DFT results

When a neutral copper interstitial defect in monoclinic Si$_6$C$_5$Ge (Cm) (24-atom supercell) is calculated with vdW-DF-cx, the density of states within about 0.4 eV of the Fermi level is 0.122 states/eV per atom.

When a neutral iron-site vacancy in tetragonal Co-Fe compound CoFe (P4/mmm) (biaxial ε$_∥$ = -3.6% on (001), 32 atoms/cell) is calculated with GGA-PBEsol, the density of states within about 0.4 eV of the Fermi level is 0.762 states/eV per atom, the spin polarisation near the Fermi level is -46.57 %, the net spin moment of the cell is 66.68 μB and the largest spin moment on one atom is 2.684 μB.

When niobium incorporated on the titanium sublattice (next to 1 Hf, 3 Ti and 12 W) in trigonal Hf-Zr-Ti-W compound HfZrTi$_2$W$_8$ (P3m1) (25% Nb doping) is calculated with GGA-PBE, the density of states within about 0.4 eV of the Fermi level is 0.586 states/eV per atom.

When Pd substituting for Co in Co2B (I4/mcm) (25% Pd) is calculated with GGA-PBEsol, the density of states within about 0.4 eV of the Fermi level is 1.035 states/eV per atom, the spin polarisation near the Fermi level is -55.45 % and the largest spin moment on one atom is 1.076 μB.

We ran LDA on monoclinic Ti$_4$Ni$_4$GeSi$_3$ (Pm) (remark: doubtful: the average over energy may be far from the value at the Fermi level itself, and can even change the other way) and found that its density of states within about 0.4 eV of the Fermi level is 0.503 states/eV per atom.

When a neutral H interstitial in TiTaRu2 (Fm-3m) (32-atom cell) is calculated with r²SCAN (remark: doubtful), the density of states within about 0.4 eV of the Fermi level is 0.642 states/eV per atom.

When trigonal Ta$_2$Nb$_2$CN$_3$ (P3m1) is calculated with GGA-PBEsol, the density of states within about 0.4 eV of the Fermi level is 0.286 states/eV per atom.

When Ge substituting for As in CuPt-ordered Ga2AsSb (R3m) (1 in 7) is calculated with r²SCAN (remark: doubtful), the density of states within about 0.4 eV of the Fermi level is 0.127 states/eV per atom.

When a neutral Cd-on-Li antisite (site 2 of 4) in Li4PdCdIn2 (R3m) (32-atom cell) is calculated with GGA-PBE, the density of states within about 0.4 eV of the Fermi level is 0.333 states/eV per atom.

We ran GGA-PBE on a neutral tantalum-on-niobium antisite in orthorhombic TaNbAsP (Imm2) (36-atom supercell) and found that its density of states within about 0.4 eV of the Fermi level is 0.228 states/eV per atom.

When antimony incorporated on the tin sublattice in trigonal ordered Sn$_{0.125}$Ge$_{0.75}$Si$_{0.125}$ (P3m1) (site fraction 1/4) is calculated with LDA (remark: doubtful), the density of states within about 0.4 eV of the Fermi level is 0.141 states/eV per atom.

When rock-salt TaC (Fm-3m) is calculated with r²SCAN (remark: doubtful), the density of states within about 0.4 eV of the Fermi level is 0.305 states/eV per atom.